{"compound": "(11-20) Ag1 Br3 surface", "space_group": "No. 166", "system": "12.5 Å thick", "method": "PBEsol", "CBM depth below vacuum [eV]": 5.7}
{"compound": "(110) Ga surface", "space_group": "No. 63", "system": "15.7 Å thick", "method": "SOGGA", "DOS near E_F (about ±0.4 eV) [states/eV per atom]": 0.379}